{"compound": "cubic TiBaO₃", "method": "PET-MAD-S 1.6 (machine-learned potential)", "frequency of the highest optical mode at Γ in the computed cell [cm⁻¹]": 732.4}
{"compound": "Zr₃SeS₂", "space_group": "R32", "method": "WC", "frequency of the highest optical mode at Γ in the computed cell [cm⁻¹]": 321.1, "alloy formation enthalpy from the P6̄m2 parent compounds ZrS and ZrSe [meV per atom]": 24.54}
{"compound": "Ga₂AgAsS₂", "space_group": "I4̄m2", "method": "DFT (LDA)", "frequency of the highest optical mode at Γ in the computed cell [cm⁻¹]": 346.8}
{"compound": "Pb₃HgS₄", "space_group": "P4̄3m", "method": "PET-OMAD-S (machine-learned potential)", "frequency of the highest optical mode at Γ in the computed cell [cm⁻¹]": 256.6}
{"compound": "chalcopyrite GaCuS₂", "space_group": "I4̄2d", "method": "DFT (r2SCAN)", "frequency of the highest optical mode at Γ in the computed cell [cm⁻¹]": 360.7}
{"compound": "AlInO2Cl2", "space_group": "Pmm2", "method": "r²SCAN+D3(BJ)", "frequency of the highest optical mode at Γ in the computed cell [cm⁻¹]": 743.8}
{"compound": "Bi₂Y₂GdLa", "space_group": "C2/m", "method": "SevenNet-0 (machine-learned potential)", "frequency of the highest optical mode at Γ in the computed cell [cm⁻¹]": 116.0, "alloy formation enthalpy from the I4/mmm parent compounds LaYBi and GdYBi [meV per atom]": 9.879}
{"compound": "VInO₄", "space_group": "I4₁/amd", "method": "r²SCAN+D3(BJ)-ATM", "frequency of the highest optical mode at Γ in the computed cell [cm⁻¹]": 932.8}
{"compound": "grossite Al₄CaO₇", "method": "DFT (PBEsol)", "frequency of the highest optical mode at Γ in the computed cell [cm⁻¹]": 919.9}
{"compound": "TaCu3", "space_group": "P4/mmm", "system": "on the lattice of FeCu3", "method": "EAM (force field)", "remark": "doubtful", "frequency of the highest optical mode at Γ in the computed cell [cm⁻¹]": 298.6}
{"compound": "ThCs₂Br₃Cl₂I", "space_group": "Fmm2", "method": "MACE-MPA-0 (machine-learned potential)", "frequency of the highest optical mode at Γ in the computed cell [cm⁻¹]": 259.8}
{"compound": "Mg2Zn2Se3S", "space_group": "C2", "method": "DFT (r2SCAN)", "frequency of the highest optical mode at Γ in the computed cell [cm⁻¹]": 329.3, "alloy formation enthalpy from the I4̄2d parent compounds MgZnSe₂ and MgZnS₂ [meV per atom]": 4.078}
{"compound": "ordered Ga₂Se₂.₅S₀.₅", "space_group": "Cm", "method": "r²SCAN+D3(BJ)", "frequency of the highest optical mode at Γ in the computed cell [cm⁻¹]": 355.9, "alloy formation enthalpy from the Cmc21 parent compounds Ga₂S₃ and Ga₂Se₃ [meV per atom]": 5.645}
{"compound": "PtCoSi₄", "space_group": "P4/mmm", "method": "HISS", "frequency of the highest optical mode at Γ in the computed cell [cm⁻¹]": 468.5}
{"compound": "In6PSb3As2", "space_group": "C2", "method": "DFT (r2SCAN)", "frequency of the highest optical mode at Γ in the computed cell [cm⁻¹]": 294.2, "alloy formation enthalpy from the C222 parent compounds In₆PAs₅ and In₆PSb₅ [meV per atom]": 9.159}
{"compound": "SrBaGe₄P₄", "space_group": "P2/m", "method": "r²SCAN+rVV10", "remark": "doubtful: differences from other cells or methods may come from unequal k-meshes, smearings or other settings", "frequency of the highest optical mode at Γ in the computed cell [cm⁻¹]": 310.6}
{"compound": "FeF₄", "space_group": "Cmmm", "method": "r²SCAN+rVV10", "remark": "not the ground state", "frequency of the highest optical mode at Γ in the computed cell [cm⁻¹]": 794.5}
{"compound": "BiTlO₄", "space_group": "Cmmm", "method": "DFT (PBEsol)", "remark": "doubtful: a reported test of magnetic order or of stability may not show what is said of it", "frequency of the highest optical mode at Γ in the computed cell [cm⁻¹]": 596.8}
{"compound": "Rb₃CsSb₂F₁₀", "space_group": "Amm2", "method": "DFT (PBEsol)", "frequency of the highest optical mode at Γ in the computed cell [cm⁻¹]": 527.7, "alloy formation enthalpy from the Cmcm parent compounds Rb₂SbF₅ and Cs₂SbF₅ [meV per atom]": 4.317}
{"compound": "PtRu", "space_group": "Pmma", "system": "with the lattice vectors of FePt", "method": "PET-OMat-S (machine-learned potential)", "frequency of the highest optical mode at Γ in the computed cell [cm⁻¹]": 238.7}
{"compound": "BaCa2SeO6", "space_group": "R-3", "method": "hybrid DFT (HSE06)", "frequency of the highest optical mode at Γ in the computed cell [cm⁻¹]": 714.7, "alloy formation enthalpy from the R3̄ parent compounds Ba₃SeO₆ and Ca₃SeO₆ [meV per atom]": 91.81}
{"compound": "Bi₂Sn₂Zn₂PAs", "space_group": "P1", "method": "DFT (PBEsol)", "frequency of the highest optical mode at Γ in the computed cell [cm⁻¹]": 325.5, "alloy formation enthalpy from the C2 parent compounds Zn₂Sn₂P₃As and Zn₂Sn₂Bi₃As [meV per atom]": 11.39}
{"compound": "ZrF2", "space_group": "R3m", "method": "r²SCAN+D3(BJ)", "frequency of the highest optical mode at Γ in the computed cell [cm⁻¹]": 466.7}
{"compound": "Al₂STe₂", "space_group": "Imm2", "method": "DFT (PBEsol)", "frequency of the highest optical mode at Γ in the computed cell [cm⁻¹]": 459.6}
{"compound": "ordered Sn₀.₂₅Ge₀.₇₅S₂", "space_group": "P1", "method": "hybrid DFT (HSE06)", "frequency of the highest optical mode at Γ in the computed cell [cm⁻¹]": 442.8, "alloy formation enthalpy from the P21 parent compounds SnS₂ and GeS₂ [meV per atom]": -4.038}
{"compound": "Ca₂SrP₂", "space_group": "P3̄m1", "method": "hybrid DFT (HSE06)", "frequency of the highest optical mode at Γ in the computed cell [cm⁻¹]": 272.4}
{"compound": "Ga₂Bi₅ScO₂", "space_group": "I4/mmm", "method": "MACE-MPA-0 (machine-learned potential)", "frequency of the highest optical mode at Γ in the computed cell [cm⁻¹]": 502.9}
{"compound": "HgCu₂CdBa", "space_group": "F222", "method": "PET-MAD-S 1.6 (machine-learned potential)", "frequency of the highest optical mode at Γ in the computed cell [cm⁻¹]": 174.2}
{"compound": "CdBe₂Se₃", "space_group": "Cc", "method": "hybrid DFT (HSE06)", "frequency of the highest optical mode at Γ in the computed cell [cm⁻¹]": 516.8}
{"compound": "IrCdRbI₄Cl₂", "space_group": "C2", "method": "hybrid DFT (HSE06)", "frequency of the highest optical mode at Γ in the computed cell [cm⁻¹]": 311.4}
{"compound": "InBiO₃", "space_group": "Pmc2₁", "method": "DFT (r2SCAN)", "frequency of the highest optical mode at Γ in the computed cell [cm⁻¹]": 641.0}
{"compound": "Rb₂TeBr₃Cl₃", "space_group": "Cm", "method": "SevenNet-l3i5 (machine-learned potential)", "frequency of the highest optical mode at Γ in the computed cell [cm⁻¹]": 244.2, "alloy formation enthalpy from the I4/m parent compounds Rb₂TeBr₆ and Rb₂TeCl₆ [meV per atom]": 1.144}